Formula & Case & Functional & Remark & d33,f along the film normal [pm/V] \\
\hline
polar orthorhombic (Pca21) HfO2 with Ti on 6.25% of the cation sites & (001) film at -2% biaxial strain, one quasi-random Hf30Ti2O64 cell, single domain, axis 1 the long one and 3 along the polarization as counted from fluorite & PBEsol & not checked against measurements & -1.66 \\
HfO2 (polar orthorhombic Pca2₁) doped with Al on 6.25% of the cation sublattice and charge-balanced by vacancies on 1.56% of O sites & (111) film at -1% biaxial strain, one quasi-random Hf30Al2O63 cell, single domain, axis 1 the long one and 3 along the polarization as counted from fluorite & LDA & not checked against measurements & -4.47 \\
polar orthorhombic HfO2 (space group 29) with a cation-site Si fraction of 6.25% & (111) film at -1% biaxial strain, one quasi-random Hf30Si2O64 cell, single domain, axis 1 the long one and 3 along the polarization as counted from fluorite & r2SCAN & not checked against measurements; the polar phase is strongly distorted & -4.19 \\
Ca/Ti co-substituted wurtzite AlN with cation-site fractions of 8.33% Ca and 8.33% Ti & (0001) film at +1% biaxial strain, one quasi-random Al40Ca4Ti4N48 cell, single domain & r²SCAN+rVV10 & this method missed its lab check & 7.01 \\
wurtzite AlN alloyed with La at 8.33% of the cation sites & (0001) film at -3% biaxial strain, one quasi-random Al44La4N48 cell, single domain & r²SCAN+rVV10 & this method missed its lab check & 2.55 \\
Hf0.5Zr0.5O2 (polar orthorhombic Pca2₁) doped with Al on 6.25% of the cation sublattice and charge-balanced by vacancies on 1.56% of O sites & (111) film at 0% biaxial strain, one quasi-random Hf15Zr15Al2O63 cell, single domain, axis 1 the long one and 3 along the polarization as counted from fluorite & PBEsol & not checked against measurements & -3.98 \\
Hf0.5Zr0.5O2 (polar orthorhombic Pca2₁) doped with Y on 6.25% of the cation sublattice and charge-balanced by vacancies on 1.56% of O sites & (111) film at +1% biaxial strain, one quasi-random Hf15Zr15Y2O63 cell, single domain, axis 1 the long one and 3 along the polarization as counted from fluorite & LDA & not checked against measurements & -0.58 \\
wurtzite GaN alloyed with Gd at 8.33% of the cation sites & (0001) film at -3% biaxial strain, one quasi-random Ga44Gd4N48 cell, single domain & PBEsol & the same calculation in r2SCAN+rVV10 missed its lab check & 1.29 \\
wurtzite Al0.75Sc0.25N alloyed with B at 8.33% of the cation sites & (0001) film at +3% biaxial strain, one quasi-random Al32Sc12B4N48 cell, single domain & PBEsol & the same calculation in r2SCAN+rVV10 missed its lab check & 23.02 \\
wurtzite GaN alloyed with Lu at 8.33% of the cation sites & (0001) film at -2% biaxial strain, one quasi-random Ga44Lu4N48 cell, single domain & LDA & the same calculation in r2SCAN+rVV10 missed its lab check & 1.74 \\
polar orthorhombic (Pca21) Hf0.5Zr0.5O2 with Ge on 6.25% of the cation sites & (001) film at -1% biaxial strain, one quasi-random Hf15Zr15Ge2O64 cell, single domain, axis 1 the long one and 3 along the polarization as counted from fluorite & r2SCAN & not checked against measurements & -3.47 \\
HfO2 (polar orthorhombic Pca2₁) doped with Gd on 12.5% of the cation sublattice and charge-balanced by vacancies on 3.12% of O sites & (111) film at +2% biaxial strain, one quasi-random Hf28Gd4O62 cell, single domain, axis 1 the long one and 3 along the polarization as counted from fluorite & r²SCAN+rVV10 & not checked against measurements; functionals disagree widely & 7.95 \\